Compound, Symmetry, Case, measured, Functional, Remark, Result
GdCu5In, Pnma, -, -, DFT (r2SCAN), -, rigidity modulus 39 GPa; Young's modulus 106 GPa
SnNb2O6, C2/c, -, -, r²SCAN+rVV10, -, Wulff shape elongation 1.109; degree of flatness of the equilibrium particle shape 1.34; largest {hkl} Wulff area fraction 33 %; Wulff-averaged surface energy 0.84 J/m²; formation energy E_f of 5 nm NPs -2.547 eV per atom; sphericity of the Wulff shape 0.90
manganese iron tin nitride Mn6FeSnN2, "P4/mmm, tetragonal", (001)-oriented surface, -, DFT (r2SCAN), -, γ_surf 0.99 J/m²
defect chalcopyrite ZnIn2Te4, -, "Vac(Te)^{0} defect, tellurium-rich environment", -, r²SCAN+rVV10, -, E_f 1.97 eV
CuGa2AsTe2, "I-4m2, tetragonal", "(100)-oriented surface, against: water", -, r²SCAN+rVV10, -, semilocal IP 4.52 eV; CBM depth below vacuum (semi-local functional) 3.96 eV
DyMoO4Br, P-1, -, -, hybrid DFT (HSE06), 4f levels left out, calculated smallest direct gap 3.49 eV
zirconium germanide Zr5Ge3, "P63/mcm, hexagonal", -, -, DFT (r2SCAN), -, bulk modulus K 129 GPa
Ti2TaC3, C2/c, -, -, DFT (r2SCAN), -, V/N 10.5 Å3/atom
Y3Pd4 intermetallic, "R-3, rhombohedral", -, -, DFT (r2SCAN), -, theoretical density 7.97 g/cc; E_compound − E_competing phases -8 meV atom⁻¹; cohesive energy of the solid 5.05 eV per atom; electronic DOS g(EF) 0.39 per eV per atom
BaSnSi3O9, P-6c2, -, -, TASK, -, calculated difference between the minimum direct gap and the fundamental gap with the TASK functional 0.21 eV
lithium palladium bromide Li2PdBr4, "C2/m, monoclinic", -, -, hybrid DFT (HSE06), -, calculated smallest direct gap 2.19 eV
strontium gold oxide SrAu2O4, "I41/a, tetragonal", -, -, r²SCAN+U, -, rigidity modulus 45 GPa; Young's modulus 119 GPa
zirconium titanium tin oxide ZrTi12Sn3O32, "C2, monoclinic", -, -, r²SCANh, -, calculated E_gap with SO coupling 3.84 eV; theoretical density 5.02 g/cc; E_compound − E_competing phases 25 meV atom⁻¹
InGaAsP, "Pmm2, orthorhombic", -, -, r²SCAN+rVV10, -, bulk modulus K 72 GPa
Ca3SnN, Pm-3m, -, -, DFT (r2SCAN), -, bulk modulus K 58 GPa
palladium phosphide Pd3P, "Pnma, orthorhombic", (011)-oriented surface, -, DFT (r2SCAN), -, electron work function 4.89 eV
trechmannite (AgAsS2), -, -, "AgAsS2 (phase not stated): smallest direct gap 2.14 eV (293 K, photoconductivity spectral maximum)", hybrid DFT (HSE06), -, calculated smallest direct gap 2.34 eV
HfPd2 intermetallic, "I4/mmm, tetragonal", -, -, DFT (r2SCAN), "metallic, and in good metals electrons carry most of the heat", Debye-averaged speed of sound 2.06 km s⁻¹; max. P-wave velocity VP over all directions 4.78 km s⁻¹; min. single-crystal sound speed (all directions) 0.77 km s⁻¹; Zac (polycrystalline) 54.7 MRayl; Cahill's glass limit of the phonon thermal conductivity at 300 K 0.63 W/m·K
YMgCo2Ni2 intermetallic, "Imm2, orthorhombic", (100)-oriented surface, -, DFT (r2SCAN), -, electron work function 3.66 eV
Cu3PSe2S2, "Pmn21, orthorhombic", -, -, hybrid DFT (HSE06), -, calculated smallest direct gap 1.79 eV; theoretical density 4.81 g/cc; E_compound − E_competing phases 20 meV atom⁻¹
AgCuZnGeTe4, "I-4, tetragonal", -, -, r²SCAN+rVV10, -, rigidity modulus 21 GPa; Young's modulus 57 GPa
Th2Zn17, R-3m, -, -, DFT (r2SCAN), -, rigidity modulus 67 GPa; Young's modulus 166 GPa
Ti24Al8C16O, "P3m1, trigonal", without spin polarization, -, DFT (r2SCAN), -, theoretical density 4.24 g/cc; cohesive energy of the solid 6.37 eV per atom; electronic DOS g(EF) 0.284 per eV per atom
K3Nd(PO4)2, "P21/m, monoclinic", -, -, DFT (r2SCAN), -, V/N 14.3 Å3/atom